Computed values

(101)-oriented alpha-cristobalite SiO₂ with a silanol number of 4.9 OH/nm2 (all single silanols), reaction O-H* + SiCl4 + MeNH2 → O-SiCl3* + MeNH2·HCl (first ligand exchange), 1.63 nm² cell
functional: r²SCAN+rVV10
d(Si–O) of the new bond in the product: 1.60 Å

amorphous Si2N2O with 1.7 NH2, 3.4 OH and 3.4 NH per nm², reaction NH2* + MeOH → OMe* + NH3 (surface group's replacement), 1.18 nm² cell
functional: r²SCAN+rVV10
remark: its edge-sharing tetrahedra may be unusually reactive; one patch of a glass that a learned potential made
d(Si–O) of the new bond in the product: 1.62 Å